Computed values

The band of the antisymmetric N-C stretch of CH3 bonded to N (3 modes per cell) at the reacting site after the step B-O-H* + Hf(NMe2)4 → B-O-Hf(NMe2)3* + HNMe2 (earlier: BCl3 binds at O-H and loses Cl as HCl, then H2O replaces the grafted group's Cl with OH, releasing HCl (twice)) on α-cristobalite SiO2(101) with 4.9 single silanols per nm² (1.6 nm² cell) was studied in r2SCAN+rVV10 (remark: the product may have lower forms), where its mean internuclear distance r of the bonds taking part in the stretch equals 1.451 Å and its bond-projected interatomic force constant in Cartesian coordinates equals 20.2 eV/Å².
Within r2SCAN+rVV10, the band of the antisymmetric C-H stretch of CH3 bonded to N (the higher in wavenumber of 2 such; 2 modes per cell) at the reacting site after the step SiMe3(NMe2) → SiMe3* + NMe2* on clean InP(110) slab (1.5 nm² surface cell) (remark: the product may have lower forms) is found to have a mean internuclear distance r of the bonds taking part in the stretch of 1.096 Å and a bond-projected interatomic force constant in Cartesian coordinates of 28.6 eV/Å².
The band of the W-F stretch of F bonded to Ru and W (the higher in wavenumber of 2 such; one mode per cell) at the reacting site after the step WF6 → WF5* + F* on bare ruthenium (0001) substrate (1.0 nm² surface cell) was studied in r2SCAN+rVV10 (remark: the product may have lower forms), where its mean internuclear distance r of the bonds taking part in the stretch equals 2.021 Å, its bond-projected interatomic force constant in Cartesian coordinates equals 7.7 eV/Å² and its relative contribution of the named vibration to the band equals 63 %.
The band of the C-C stretch of CH bonded to two C and Hf (mixed with the bend of CH bonded to two C and Hf; the higher in wavenumber of 2 such; 2 modes per cell) at the reacting site after the step HfCp(NMe2)3 → Hf(C5H5)(NMe2)2* + NMe2* on clean Si(100)-p(2×2) with buckled dimers (1.2 nm² surface cell) was studied in rev-vdW-DF2 (remark: the product may have lower forms), where its mean internuclear distance r of the bonds taking part in the stretch equals 1.423 Å.
The band of the antisymmetric Hf-N stretch of N bonded to two C and Hf (mixed with the rock of CH3 bonded to N; one mode per cell) at the reacting site after the step O-H* + Hf(NMe2)4 → O-Hf(NMe2)3* + HNMe2 on hydroxylated MgO(111), with 13.1 bridging OH per nm² (0.9 nm² cell) was studied in r2SCAN+rVV10 (remark: the product may have lower forms), where its mean internuclear distance r of the bonds taking part in the stretch equals 2.120 Å, its bond-projected interatomic force constant in Cartesian coordinates equals 11.0 eV/Å² and its relative contribution of the named vibration to the band equals 27 %.
Within PBEsol, the band of the symmetric C-H stretch of CH3 bonded to C (one mode per cell) at the reacting site after the step Ru(EtCp)2 → C14H17Ru* + H* (Ru(EtCp)2 dissociates at a C-H bond of an ethyl's CH3) on Ir(111), with a quarter layer of O in fcc hollows (2×2) (1.0 nm² cell) (remark: the product may have lower forms) is found to have a mean internuclear distance r of the bonds taking part in the stretch of 1.104 Å.
The band of the Ge-B stretch of BH2 bonded to two Ge (the lower in wavenumber of 2 such; one mode per cell) at the reacting site after the step BH3(g) → BH2* + H* (at the two atoms of one dimer (bare Ge and bare Ge)) on clean Ge(001)-(2×1) surface (2.6 nm² surface cell) was studied in rev-vdW-DF2 (remark: other bonds also changed, which the equation doesn't show; the product may have lower forms), where its mean internuclear distance r of the bonds taking part in the stretch equals 2.167 Å.
Within PBEsol, the band of the symmetric N-H stretch of weakly hydrogen-bonded NH2 bonded to Hf and Si (the lower in wavenumber of 2 such; one mode per cell) at the reacting site before the step N-HfCl(NH2)2* + NH3 → N-Hf(NH2)3* + HCl (earlier: HfCl4 binds at N-H and loses Cl as HCl, then NH3 replaces the grafted group's Cl with NH2, releasing HCl (twice)) on β-Si₃N₄(0001) with 6.0 NH₂/nm² and 6.0 NH/nm² (1.5 nm² surface cell) is found to have a mean internuclear distance r of the bonds taking part in the stretch of 1.033 Å.
Within PBEsol, the band of the antisymmetric C-H stretch of CH3 bonded to In (4 modes per cell) at the reacting site after the step O-H* + InMe3 → O-InMe2* + CH4 on hydroxylated monoclinic HfO2(-111), with 2.3 terminal OH and 2.3 bridging OH per nm² (1.3 nm² cell) (remark: another conformer than in r2SCAN+rVV10; the product may have lower forms) is found to have a mean internuclear distance r of the bonds taking part in the stretch of 1.102 Å.
The band of the C-C stretch of CH bonded to two C and Ru (mixed with the bend of CH bonded to two C and Ru; C-C stretch of CH2 bonded to two C; the higher in wavenumber of 2 such; one mode per cell) at the reacting site after the step O-H* + Ru(EtCp)2 → O-Ru(EtCp)* + EtCpH on hydroxylated α-Al₂O₃(0001) (15.3 bridging OH/nm²) (1.4 nm² surface cell) was studied in rev-vdW-DF2 (remark: the product may have lower forms), where its mean internuclear distance r of the bonds taking part in the stretch equals 1.445 Å.
Within r2SCAN+rVV10, the band of the Hf-O stretch of O bonded to Hf and two Zr (mixed with the skeletal bend at Zr bonded to seven O; one mode per cell) at the reacting site before the step HfCl3* → HfCl2* + Cl* (earlier: HfCl4 dissociates at its bond to Cl) on pristine m-ZrO₂(1̄11) surface (1.3 nm² surface cell) is found to have a mean internuclear distance r of the bonds taking part in the stretch of 1.970 Å, a bond-projected interatomic force constant in Cartesian coordinates of 14.1 eV/Å² and a relative contribution of the named vibration to the band of 41 %.
Within PBEsol, the band of the symmetric Al-C stretch of CH3 bonded to Al (mixed with the rock of CH3 bonded to Al; one mode per cell) at the reacting site before the step O-H* + O-AlMe2* → (O)2AlMe* + CH4 (earlier: AlMe3 monomer binds at O-H and loses Me as CH4) on amorphous InGaZnO₄ surface carrying 6.9 × 10¹⁴ OH/cm² (1.2 nm² surface cell) (remark: one small patch, and a learned potential made the glass) is found to have a mean internuclear distance r of the bonds taking part in the stretch of 1.971 Å.
The band of the symmetric Si-C stretch of CH3 bonded to Si (one mode per cell) at the reacting site after the step SiMe3(NMe2) → SiMe3* + NMe2* on bare Rh(111) (1.0 nm² cell) was studied in r2SCAN+rVV10 (remark: the product may have lower forms), where its mean internuclear distance r of the bonds taking part in the stretch equals 1.892 Å and its bond-projected interatomic force constant in Cartesian coordinates equals 12.7 eV/Å².
Within r2SCAN+rVV10, the band of the symmetric C-H stretch of CH3 bonded to Si (one mode per cell) at the reacting site after the step SiHMe3 → SiMe3* + H* on bare molybdenum (110) substrate (1.1 nm² surface cell) (remark: the product may have lower forms) is found to have a mean internuclear distance r of the bonds taking part in the stretch of 1.096 Å and a bond-projected interatomic force constant in Cartesian coordinates of 29.8 eV/Å².
Within PBEsol, the band of the La-O stretch of O bonded to La and Mo (mixed with the Mo-O stretch of O bonded to three La and Mo; the higher in wavenumber of 2 such; one mode per cell) at the reacting site after the step MoO2Cl2 → MoO2Cl* + Cl* on bare hexagonal-structure La₂O₃(0001) slab (1.2 nm² surface cell) (remark: the product may have lower forms) is found to have a mean internuclear distance r of the bonds taking part in the stretch of 2.393 Å.
The band of the N-C stretch of CH2 bonded to C and N (mixed with the C-C stretch of CH3 bonded to C; the lower in wavenumber of 2 such; one mode per cell) at the reacting site after the step Si-H* + Hf(NEtMe)4 → Si-Hf(NEtMe)3* + HNEtMe on Si0.5Ge0.5(100)-(2×1), with one H on each dimer atom (1.2 nm² cell) was studied in r2SCAN+rVV10 (remark: one random arrangement of the alloy; the product may have lower forms), where its mean internuclear distance r of the bonds taking part in the stretch equals 1.457 Å, its bond-projected interatomic force constant in Cartesian coordinates equals 18.4 eV/Å² and its relative contribution of the named vibration to the band equals 31 %.
Within r2SCAN+rVV10, the band of the W-O stretch of O bonded to C and W (mixed with the symmetric W-C stretch of C bonded to Mo, O and three W; 2 modes per cell) at the reacting site after the step Mo(CO)6 → Mo(CO)5* + CO* on bare tungsten (110) substrate (1.1 nm² surface cell) (remark: the product may have lower forms) is found to have a mean internuclear distance r of the bonds taking part in the stretch of 2.072 Å, a bond-projected interatomic force constant in Cartesian coordinates of 8.6 eV/Å² and a relative contribution of the named vibration to the band of 33 %.